PBEsol on r2SCAN+rVV10 geometries predicts that a shorted capacitor of polar (Pca21) Hf0.5Zr0.5O2 (001) between Mo(110) electrodes (8 cation planes thick, ordered alloy, bcc Mo strained to fit the film, abrupt single-domain model, polarization counted from cubic fluorite, with 1/2 N added for each outermost cation at its top interface, polarized toward the top interface) (remark: the same calculation in HSE06 missed its lab check) has an electron barrier (interface that the polarization points away from) of 1.39 eV, an electron barrier (interface that the polarization points toward) of 1.35 eV, a hole barrier (interface that the polarization points away from) of 2.66 eV and a hole barrier (interface that the polarization points toward) of 2.70 eV.
LDA on r2SCAN+rVV10 geometries gives a slab of Pca2_1 Hf0.5Zr0.5O2(111) in contact on both sides with the (111) surface of short-circuited vanadium electrodes (6-cation-layer monodomain ordered-alloy film, abrupt interfaces, body-centered cubic vanadium strained to match, cubic fluorite as the polarization reference) (remark: the same calculation in HSE06 missed its lab check; an electrode reconstructed) an electron barrier (interface that the polarization points away from) of 0.77 eV, an electron barrier (interface that the polarization points toward) of 0.93 eV, a hole barrier (interface that the polarization points away from) of 3.18 eV and a hole barrier (interface that the polarization points toward) of 3.02 eV.
PBEsol on r2SCAN+rVV10 geometries gives a wurtzite-phase AlN(0001) film with top and bottom NiAl(110) electrodes shorted together (8 cation layers thick, CsCl-type NiAl strained to match the film, abrupt interfaces, single domain) (remark: the same calculation in HSE06 missed its lab check; the electrode is strained by up to 6.0%) an electron barrier (interface that the polarization points away from) of 1.89 eV, an electron barrier (interface that the polarization points toward) of 2.29 eV, a hole barrier (interface that the polarization points away from) of 2.35 eV and a hole barrier (interface that the polarization points toward) of 1.94 eV.
PBEsol with a finer k-mesh on r2SCAN+rVV10 geometries predicts that a CoAl(001)/KNbO3(001)/CoAl(001) capacitor (P4mm film, Co-terminated electrodes) under short-circuit boundary conditions (ferroelectric thickness 17 cation layers, NbO2 terminal planes, CsCl-structure CoAl contacts strained to match the film, ideally abrupt interfaces, one domain) (remark: the same calculation in HSE06 missed its lab check; sensitive to the k-mesh; carriers spilled into the film in r2SCAN+rVV10, so barriers and fields reflect a pinned band edge, not the interface) has an electron barrier (interface that the polarization points away from) of 0.30 eV, an electron barrier (interface that the polarization points toward) of -0.25 eV, a hole barrier (interface that the polarization points away from) of 1.24 eV and a hole barrier (interface that the polarization points toward) of 1.80 eV.